Calculated properties

At the r²SCAN level, SrNiH3 (P63/mmc) shows a density ρ of 4.51 g cm⁻³, an energy relative to competing phases of 63 meV/atom, a cohesive energy per atom of 3.11 eV/atom and a DOS at E_F of 0.27 per eV per atom.
According to r²SCAN, Rb3Na2Hg9 (Immm, No. 71) has a density ρ of 7.97 g cm⁻³, an energy relative to competing phases of 18 meV/atom, a cohesive energy per atom of 0.88 eV/atom and a DOS at E_F of 0.44 per eV per atom.
According to r²SCAN, CuSc2InS4 (R3m, No. 160) has a density ρ of 4.02 g cm⁻³, an energy relative to competing phases of 55 meV/atom and a cohesive energy per atom of 4.77 eV/atom.
At the LDA level, ScHf3N4 (R-3m, No. 166) shows a density ρ of 11.94 g cm⁻³, an energy relative to competing phases of 13 meV/atom and a DOS at E_F of 0.27 per eV per atom.
According to r²SCAN, Mo3C2 (Fddd, No. 70) has a density ρ of 8.96 g cm⁻³, an energy relative to competing phases of 102 meV/atom, a cohesive energy per atom of 6.46 eV/atom and a DOS at E_F of 0.50 per eV per atom.
According to r²SCAN, Ba3GaO5 (I4/mcm, No. 140) has a density ρ of 6.02 g cm⁻³, an energy relative to competing phases of 57 meV/atom, a cohesive energy per atom of 5.09 eV/atom and a DOS at E_F of 0.58 per eV per atom.
At the r²SCAN level, Li2IrSi3 (P63/mmc, No. 194) shows a density ρ of 5.70 g cm⁻³, an energy relative to competing phases of -27 meV/atom, a cohesive energy per atom of 4.56 eV/atom and a DOS at E_F of 0.24 per eV per atom.
At the r²SCAN level, In6MoO12 (R-3, No. 148) shows a density ρ of 6.94 g cm⁻³, an energy relative to competing phases of 32 meV/atom and a cohesive energy per atom of 4.72 eV/atom.
At the r2SCAN+rVV10 level, Li3Ag3PbBr8 (R-3m) shows a density ρ of 5.41 g cm⁻³, an energy relative to competing phases of 40 meV/atom and a cohesive energy per atom of 3.00 eV/atom.
At the r²SCAN level, rock-salt barium oxide shows a density ρ of 5.97 g cm⁻³, an energy relative to competing phases of -514 meV/atom and a cohesive energy per atom of 5.19 eV/atom. Experiment gives it a density of 6.09 g/cm³ (halite, calculated from molar volume) and a cohesive energy of 5.15 eV per atom (from formation heats).
According to r2SCAN+rVV10, Sb2S5 (P21) has a density ρ of 3.53 g cm⁻³, an energy relative to competing phases of 74 meV/atom and a cohesive energy per atom of 3.15 eV/atom. Measurements on Sb2S5 (amorphous) find a density of 4.12 g/cm³.
At the r²SCAN level, TiNb4WSn2 (P-4m2, No. 115) shows a density ρ of 9.65 g cm⁻³, an energy relative to competing phases of 75 meV/atom, a cohesive energy per atom of 5.78 eV/atom and a DOS at E_F of 1.18 per eV per atom.
At the r²SCAN level, Pd7Ga2O10 (C2/m, No. 12) shows a density ρ of 7.34 g cm⁻³, an energy relative to competing phases of 44 meV/atom, a cohesive energy per atom of 4.22 eV/atom and a DOS at E_F of 0.09 per eV per atom.
At the r²SCAN level, calcium peroxide (CaO2) (Immm, No. 71) shows a density ρ of 3.14 g cm⁻³, an energy relative to competing phases of 21 meV/atom and a cohesive energy per atom of 4.73 eV/atom. As measured, CaO2 (I4/mmm) has a density of 3.23 g/cm³.
According to r²SCAN, ZrTi3Ta16N24 (P312, No. 149) has a density ρ of 11.96 g cm⁻³, an energy relative to competing phases of 2 meV/atom, a cohesive energy per atom of 7.42 eV/atom and a DOS at E_F of 0.06 per eV per atom.
According to r²SCAN, AlGe2AsO8 (Immm, No. 71) has a density ρ of 5.68 g cm⁻³, an energy relative to competing phases of 13 meV/atom and a cohesive energy per atom of 5.06 eV/atom.
According to r²SCAN, Ba4CaTiNb2O12 (Cm, No. 8) has a density ρ of 5.91 g cm⁻³, an energy relative to competing phases of 7 meV/atom and a cohesive energy per atom of 6.37 eV/atom.
According to r2SCAN+rVV10, ReGaGe (P4/nmm, No. 129) has a density ρ of 12.70 g cm⁻³, an energy relative to competing phases of 6 meV/atom and a cohesive energy per atom of 5.10 eV/atom.
At the r2SCAN+rVV10 level, Mg2BeTeSe2 (Imm2, No. 44) shows a density ρ of 3.82 g cm⁻³, an energy relative to competing phases of 49 meV/atom and a cohesive energy per atom of 3.67 eV/atom.
According to r²SCAN, AgBSe2 (I-42d, No. 122) has a density ρ of 6.01 g cm⁻³, an energy relative to competing phases of 54 meV/atom and a cohesive energy per atom of 3.66 eV/atom.
According to r²SCAN, TiRu7O16 (Immm) has a density ρ of 6.65 g cm⁻³, an energy relative to competing phases of 22 meV/atom, a cohesive energy per atom of 5.36 eV/atom and a DOS at E_F of 0.31 per eV per atom.
At the r²SCAN level, CoRhAl6 (P31m) shows a density ρ of 4.64 g cm⁻³, an energy relative to competing phases of 14 meV/atom, a cohesive energy per atom of 4.49 eV/atom and a DOS at E_F of 0.16 per eV per atom.
According to r²SCAN, PtGeO4 (I41md, No. 109) has a density ρ of 9.05 g cm⁻³, an energy relative to competing phases of 0 meV/atom and a cohesive energy per atom of 4.67 eV/atom.
At the r²SCAN level, BeGeB2P4 (I-4, No. 82) shows a density ρ of 3.29 g cm⁻³, an energy relative to competing phases of 85 meV/atom and a cohesive energy per atom of 4.53 eV/atom.
At the r2SCAN+rVV10 level, MgZrOsSn (F-43m, No. 216) shows a density ρ of 9.95 g cm⁻³ and a cohesive energy per atom of 5.28 eV/atom.
According to r²SCAN, cubic lithium sulfide has a density ρ of 1.66 g cm⁻³, an energy relative to competing phases of -790 meV/atom and a cohesive energy per atom of 3.54 eV/atom. Experiment gives it a density of 1.66 g/cm³ and a cohesive energy of 250.8 kcal/mol (antifluorite).
At the r2SCAN+U level, RbFeF6 (R-3) shows a density ρ of 3.58 g cm⁻³ and an energy relative to competing phases of -70 meV/atom.
At the r²SCAN level, CrF2 (P42/mnm) shows a density ρ of 3.60 g cm⁻³, an energy relative to competing phases of 104 meV/atom and a cohesive energy per atom of 4.40 eV/atom. Experiment gives CrF2 (P21/c) a cohesive energy of 4.75 eV per atom (heats of formation). Experiment gives CrF2 (monoclinic, P21/c) a density of 3.79 g/cm³.
At the r²SCAN level, Be8BC3 (Pm-3m, No. 221) shows a density ρ of 2.34 g cm⁻³, an energy relative to competing phases of 77 meV/atom, a cohesive energy per atom of 5.10 eV/atom and a DOS at E_F of 0.15 per eV per atom.
According to r²SCAN, Sc2ZnGa3Al9Si (Pmmm, No. 47) has a density ρ of 4.04 g cm⁻³, an energy relative to competing phases of 58 meV/atom, a cohesive energy per atom of 3.63 eV/atom and a DOS at E_F of 0.37 per eV per atom.
According to r2SCAN+rVV10, AgMn2InSe4 (I-4) has a density ρ of 5.19 g cm⁻³, an energy relative to competing phases of 16 meV/atom and a cohesive energy per atom of 3.64 eV/atom.
According to r2SCAN+rVV10, K2NaTaSe2S2 (Fmm2, No. 42) has a density ρ of 3.78 g cm⁻³ and a cohesive energy per atom of 4.19 eV/atom.